SiH2(CH3)2 adsorbed on W(110)
functional: detailed balance with unit sticking on RPBE//rev-vdW-DF2
remark: the same calculation in rev-vdW-DF2 missed its lab check on binding energies
log10 k_des(200 °C) in s⁻¹: 2.3
log10 k_des(300 °C) in s⁻¹: 4.9
log10 k_des(400 °C) in s⁻¹: 6.6

gas-phase proton-transfer reaction Hf(OH)3F + H2O → Hf(OH)4 + HF
functional: CCSD(T)//ωB97X-D3(BJ)
remark: the same calculation in ωB97M-V missed its lab check on activation energies; the saddle lies below the separated products; its basis overbinds saddles with such heavy atoms, so the barrier is probably too low
singlet TS enthalpy relative to isolated reactants (T = 298 K): 11.3 kJ mol⁻¹

amorphous In-Zn oxide (In:Zn = 1:2), In atom (bonded to 6 O at 2.08 to 2.42 Å), defect-free, quenched sample 4
functional: DFT (r2SCAN)
remark: such values missed their lab check, which had only other elements; a learned potential made the glass
indium-115 quadrupolar coupling C_Q: -138 MHz
electric field gradient asymmetry parameter: 0.52

clean GaAs(001)-c(4×4)β, strained by −3.0% in its plane, neutral P atom on As's site, 1.20 nm² simulation cell
functional: HSE06-D3(BJ)//r²SCAN+rVV10
remark: r2SCAN+rVV10 missed its lab check
layer-8-to-surface segregation energy, negative if favored: 0.43 eV
segregation energy from the eighth atomic layer to the second atomic layer (a fourfold site next to two anions) (negative if favourable): 0.09 eV
segregation energy from the eighth atomic layer to the second atomic layer (a threefold site next to one anion) (negative if favourable): 0.27 eV
8th-to-4th-layer segregation energy (negative if favourable): -0.10 eV
E_seg, L8 → L6 (negative if favorable): 0.01 eV

CH2CH2I/Ir(111) (methylcyclopentadienyl precoverage 1.9 nm⁻²), periodic surface cell of 1.61 square nanometres
functional: rev-vdW-DF2
remark: this method missed its lab check on clean surfaces
formation energy E_f with respect to gaseous CH4, HI and H2: 0.69 eV

ZrO2 + 12.5 at.% Tm (cation basis), orthorhombic Pbca, antipolar, with 3.12% of O sites empty to balance the dopant charge, fully relaxed, single Zr28Tm4O62 SQS
functional: r²SCAN+rVV10
effective coordination of Tm atoms: 6.6
average bond length of Tm: 2.257 Å
effective coordination of Zr atoms: 6.6
average bond length of Zr: 2.142 Å
effective coordination of O atoms: 3.4
average bond length of O: 2.151 Å

initially bare ZrN(100), after adsorbing 1.2 Cl per nm², 0.84 nm² cell
functional: r²SCAN+rVV10
q_Cl from Bader charge analysis, averaged over added Cl with 1 Zr in the first coordination shell: -0.76 e
d_Cl-Zr (avg.), added Cl bound to 1 Zr: 2.484 Å

cubic BAs in F-43m, vacancy-mediated lanthanum diffusion on the boron sublattice, path: the lowest for long-range travel, charge -3
functional: DFT-PBEsol
remark: not checked against measurements
lowest principal value of the elastic dipole difference, saddle point minus orientation-averaged ground state (positive = expansive): -5.3 eV
second-largest eigenvalue of the migration dipole tensor P_sad − ⟨Pgs⟩, ground state averaged over its orientations, positive sign for dilation: -2.4 eV
max. principal value of the migration dipole tensor, transition state minus orientational average of the ground state (> 0 for expansion): 3.0 eV

amorphous mixed oxide of indium, gallium and zinc in the atomic proportions 1:1:4, Ga atom (bonded to 4 O; 3.96 Å from the defect) at an O vacancy with one H 3.0 Å away (charge -1; as H on metal; the missing O was bonded to 1 In and 2 Zn; the metals nearest to the vacant site are In at 1.5 Å, Zn at 1.7 Å, Zn at 2.6 Å, Ga at 3.1 Å and Zn at 3.1 Å)
functional: HSE06 on r²SCAN geometries
remark: such values missed their lab check; a learned potential made the glass; metals trap two of the electrons, and in HSE06 such forms are almost never as stable as charge +1
gallium-71 quadrupolar coupling C_Q: 21.9 MHz

amorphous In-Ga-O with In:Ga = 3:1, O atom (bonded to 4 In; 3.55 Å from the defect) (the lower in coupling of 2 such) at interstitial H (charge +1; as a hydroxyl; nearest metals In at 2.4 Å, In at 2.4 Å, In at 2.8 Å, In at 2.9 Å and In at 2.9 Å)
functional: DFT (r2SCAN)
remark: such values missed their lab check; a learned potential made the glass
NQCC C_Q for ¹⁷O: -1.72 MHz
electric field gradient asymmetry parameter: 0.56

clean InAs(001)-β2(2×4), reaction In(CH3)3(g) → In(CH3)2* + CH3* (dissociative adsorption) at the two atoms of one dimer (bare As and bare As), the dimer is a top one, 2.96 nm² cell
functional: r²SCAN+rVV10
remark: not checked against measurements
E_ads before reaction (negative = bound): -0.78 eV
energy of reaction, from isolated reactants to product: -1.64 eV

amorphous Ga-Zn oxide (Ga:Zn = 1:2), 84 O atoms, defect-free, quenched sample 6
functional: HSE06 on r²SCAN geometries
remark: such values missed their lab check; a learned potential made the glass
mean abs(C_Q) of O-17 over all sites: 3.77 MHz
mean abs(C_Q) of ¹⁷O (42 sites, O–metal CN = 3): 4.85 MHz
mean abs(C_Q) of ¹⁷O (42 sites, O–metal CN = 4): 2.69 MHz